Calculated properties

Task: estimate the r2SCAN result for the Nb-Ir-Rh compound NbIr2Rh (P4/mmm, no. 123).
Answer: E_form -0.65 eV/atom

Task: estimate the HSE06 result for the (110) surface plane of Ta-W-Mo compound TaW2Mo8 (C2/m, no. 12) (12.4 Å slab).
Answer: computed bandgap energy 0.00 eV

Q: What does PBEsol give for a neutral missing Ca atom (V(Ca)) in calcium zinc aluminum silicide (CaZn2AlSi) (I-4m2, no. 119) (25-atom simulation cell, with respect to the elemental phases)?
A: The E_form is 2.92 eV.

Task: estimate the HISS result for the (001) surface plane of Mg-Co compound Mg4Co (C2/c, no. 15) (7.8 Å slab).
Answer: computed bandgap energy 0.00 eV

Task: estimate the WC result for the Au-Cu-Sn compound Au8CuSn2 (C2/m, no. 12).
Answer: density of electronic states g(E) within roughly 0.4 eV on either side of the Fermi level 0.321 states/eV per atom

Task: estimate the r2SCAN result for a S substitutional on O (S(O)) in hafnium zirconium oxide (HfZr3O) (R-3m, no. 166) (1 out of 7).
Answer: substitution energy 2.78 eV

Task: estimate the MS-PBEl result for the Y-Ag-Al compound Y2AgAl8 (Cmmm, no. 65).
Answer: density of electronic states g(E) within roughly 0.4 eV on either side of the Fermi level 0.342 states/eV per atom

Task: estimate the MS-B86bl result for Sr3Al3SiGeNbO14 (P3, no. 143) (remark: doubtful: the cell isn't fully relaxed).
Answer: atomic volume 13.4 Å³/atom

Q: What does rSCAN give for an Ag substitutional on Mg (Ag(Mg)) in half-Heusler MgNiSb (1 out of 8)?
A: The density of electronic states g(E) within roughly 0.4 eV on either side of the Fermi level is 0.475 states/eV per atom.

Q: What does PBEsol give for Ta substituting for Sc (site 3 of 3) in MgSc5Zn4 (P4/mmm) (1 in 20)?
A: The density of electronic states g(E) within roughly 0.4 eV on either side of the Fermi level is 0.891 states/eV per atom.

Q: What does PBEsol give for a P substitutional on S (P(S)) in manganese sulfide (MnS) (I-4m2, no. 119) (1 out of 16) (remark: doubtful)?
A: The net μ_spin per cell is 0.022 Bohr magnetons and the highest spin magnetic moment among all atomic sites is 3.743 Bohr magnetons.

Q: What does HSE06+D3(BJ) give for Sb2OSSe (C2/m, no. 12)?
A: The computed bandgap energy is 1.57 eV.